| Compound | Case | Theory | Remark | Result |
|---|---|---|---|---|
| gas-phase reaction Al(N(CH3)2)2(iPr-amd) → Al(CH3CH(CH3)NC(CH3)NCHCH3)(N(CH3)2)2 + CH3 | iPr-amd: N,N'-diisopropylacetamidinate | r²SCAN+rVV10//PBE0-D3(BJ) | not checked against measurements | ΔH_r(T = 298 K) 284.0 kJ mol⁻¹ |
| wurtzite-type AlN with scandium substituted on 16.7% of the cation sites | (0001) growth plane, +2% biaxial strain, disorder represented by a single quasi-random Al40Sc8N48 supercell | GGA-PBEsol | not checked against measurements | √(C_33^D/ρ) 9.11 km s⁻¹ |